Computed values

Formula; Space group; System; Method; Remark; Surface energy γ [J m-2]
Dy14In2O23(O2); #1; (-131) face; r2SCAN; -; 1.07
intermetallic RhCuGa2 (101) surface; #93; -; r2SCAN+rVV10; -; 1.51
titanium tin boride Ti3Sn2B4; #164; (0001) face; PBEsol; -; 0.57
GaAlTeO6 (100) surface; #102; -; r2SCAN; -; 1.54
nickel zinc nitride Ni3ZnN; #221; (310) face, spin-unpolarized; PBEsol; -; 1.85
potassium yttrium copper sulfide KY2CuS4; #63; (001) face; r2SCAN; -; 0.55
AlB2P3 (110) surface; #9; -; r2SCAN; may be polar; 1.33
SnGeTe2 (001) surface; #6; -; r2SCAN+rVV10; -; 0.35
intermetallic Er3PdCu (3-1-21) surface; #146; -; r2SCAN; -; 1.16
cesium lithium cadmium selenide CsLiCdSe2; #119; (105) face; r2SCAN+rVV10; -; 0.45
hafnium zirconium oxide HfZrO4; #14; (11-1) face; r2SCAN+rVV10; -; 1.49
B2 FeSi (221) surface; -; spin-unpolarized; PBEsol; -; 2.49
intermetallic NiSn4 (10-10) surface; #152; spin-unpolarized; r2SCAN; -; 0.43
barium calcium iron oxide BaCaFe2O5; #123; (001) face; r2SCAN+U; -; 1.26
PdSiTe2 (211) surface; #122; -; r2SCAN; -; 0.10
Cu3Ge2Nb2O12 (01-1) surface; #1; -; r2SCAN+U; may be polar; 0.98
Na2MgSnSi4O12 (110) surface; #13; -; r2SCAN; -; 1.27
TiTaCN (20-21) surface; #186; -; r2SCAN; -; 2.52
AlSi2C2N (010) surface; #36; -; r2SCAN+rVV10; -; 2.75
zirconium tantalum carbide ZrTaC2; #194; (10-12) face; r2SCAN; -; 2.35
intermetallic PtInSn (111) surface; #216; -; r2SCAN; -; 0.81
CuAlSi2As4 (100) surface; #82; -; r2SCAN; -; 0.92
actinium aluminum nitride Ac3AlN; #221; (100) face; r2SCAN; -; 0.70
tetragonal Fe2B (001) surface; #140; -; r2SCAN; -; 2.80
Sr12Ge3SiO8 (110) surface; #137; -; r2SCAN; -; 0.66
intermetallic HfTa3Co2 (011) surface; #42; spin-unpolarized; r2SCAN; -; 2.78
lanthanum scandium aluminum oxide La2ScAlO6; #14; (112) face; r2SCAN; -; 1.26
CuBe3AlO5; P63mc; (20-21) surface; r2SCAN; may be polar; 1.53
Zr4C3As (10-12) surface; #194; -; r2SCAN; -; 2.17
lithium indium oxide LiInO2; #141; (101) face; r2SCAN; -; 0.93
ScSeS (001) surface; #62; -; r2SCAN+rVV10; -; 0.16
scandium carbide Sc3C2; #12; (311) face; r2SCAN; -; 1.19